Crystal, Case, Functional, Remark, Standard electrode potential relative to the standard hydrogen electrode (SHE) [V]
aqueous half-reaction [RuOF5]⁻ + 2 H⁺ + 2 e⁻ ⇌ [RuF5(H2O)]⁻, -, r²SCAN-D4/SMD//B3LYP-D4 with no outer waters, "the same calculation in ωB97M-V/SMD missed its lab check; the method's mean absolute error on like measurements is 0.26 V; a closed shell was kept, though an open one is lower", 1.29
the aqueous half-reaction [Sn(OH)3(H2O)3]⁺ + 2 H⁺ + 2 e⁻ ⇌ [Sn(OH)(H2O)3]⁺ + 2 H2O, -, r²SCAN-D4/SMD//B3LYP-D4 with 12 explicit outer waters, the method's mean absolute error on like measurements is 0.30 V; a structure keeps a stray imaginary mode, 0.04
the aqueous half-reaction [Cu(C4H5NO4)(H2O)3] + e⁻ ⇌ [Cu(C4H5NO4)(H2O)]⁻ + 2 H2O, "ligand, in any protonation state: iminodiacetate", ωB97M-V/SMD//B3LYP-D4 with no outer waters and a literature proton hydration energy, this method missed its lab check; the method's mean absolute error on like measurements is 0.49 V, -0.19
the aqueous half-reaction [Co(NH3)4(H2O)2]³⁺ + e⁻ ⇌ [Co(NH3)4(H2O)2]²⁺, -, r²SCAN-D4/SMD//B3LYP-D4 with 12 explicit outer waters, the method's mean absolute error on like measurements is 0.30 V, 0.10
aqueous half-reaction [Pt(OH)3(H2O)3]⁺ + 2 H⁺ + 2 e⁻ ⇌ [Pt(OH)(H2O)3]⁺ + 2 H2O, -, r²SCAN-D4/SMD//B3LYP-D4 with 12 explicit outer waters, the method's mean absolute error on like measurements is 0.30 V, 0.67
aqueous half-reaction [TeOF5]⁻ + 2 H⁺ + 2 e⁻ ⇌ [TeF5]⁻ + H2O, -, DLPNO-CCSD(T)/CBS//B3LYP-D4 plus ωB97M-V/SMD solvation with no outer waters, the same calculation in ωB97M-V/SMD missed its lab check; the method's mean absolute error on like measurements is 0.29 V, 1.27
aqueous half-reaction [CeO(H2O)6]²⁺ + H2O + H⁺ + e⁻ ⇌ [Ce(OH)(H2O)7]²⁺, -, r²SCAN-D4/SMD//B3LYP-D4 with no outer waters, "the same calculation in ωB97M-V/SMD missed its lab check; the method's mean absolute error on like measurements is 0.26 V; Ce's f orbital was held fixed, which can move it by several kJ/mol", 0.70
aqueous half-reaction [Ce(SO4)2(H2O)5] + H2O + e⁻ ⇌ [Ce(SO4)2(H2O)6]⁻, "ligand, in any protonation state: sulfate", r²SCAN-D4/SMD//B3LYP-D4 with no outer waters and a literature proton hydration energy, "the same calculation in ωB97M-V/SMD missed its lab check; the method's mean absolute error on like measurements is 0.26 V; Ce's f orbital was held fixed, which can move it by several kJ/mol", 0.62
the aqueous half-reaction [Sn(C2O4)(OH)2(H2O)2] + 2 e⁻ ⇌ [Sn(C2O4)(OH)2]²⁻ + 2 H2O, "ligand, in any protonation state: oxalate", PBE0-D3(BJ)/SMD//B3LYP-D4 with no outer waters and a literature proton hydration energy, the same calculation in ωB97M-V/SMD missed its lab check; the method's mean absolute error on like measurements is 0.38 V, -0.13
aqueous half-reaction [RuO3(OH)(H2O)]⁻ + H2O + 2 H⁺ + 2 e⁻ ⇌ [Ru(OH)5(H2O)]⁻, -, PBE0-D3(BJ)/SMD//B3LYP-D4 with no outer waters, the same calculation in ωB97M-V/SMD missed its lab check; the method's mean absolute error on like measurements is 0.38 V, 0.87
coupled transfer of 2 e⁻ and 2 H⁺ to the [SnF2(OH)3(H2O)]⁻ anion in water to form [SnF2(OH)]⁻ plus 3 H2O, -, PBE0-D3(BJ)/SMD//B3LYP-D4 with no outer waters, the same calculation in ωB97M-V/SMD missed its lab check; the method's mean absolute error on like measurements is 0.38 V, 0.38